DFT results

1. Cd4Te3Se (No. 215), vanadium substituting for Cd, in the growth that favours it most: r2SCAN+rVV10 with HSE06 band edges ΔHf (EF = E_VBM + Eg/2) 1.30 eV
2. Ba3Dy4O9 (barium dysprosium oxide) (No. 155), O monovacancy (V_O), site 9d at 0.56 0 0, in the growth that favours it most: r2SCAN with HSE06 band edges (remark: further charges may be stable; The perfect crystal gains by a distortion that a defect or a carrier set off in another calculation, so it is probably unstable at 0 K, and these numbers are for the undistorted form) ΔHf (EF = E_VBM + Eg/2) -1.09 eV
3. In4As3P (Pmm2), As vacancy, site 1c at 0.5 0 0.25, in the growth that favours it most: r2SCAN+rVV10 with HSE06 band edges ΔHf (EF = E_VBM + Eg/2) 2.06 eV
4. Li8PbO6 (lithium lead oxide) (No. 148), Sb substituting for Pb (Sb_Pb), in the growth that favours it most: r2SCAN with HSE06 band edges (remark: further charges may be stable) ΔHf (EF = E_VBM + Eg/2) -0.14 eV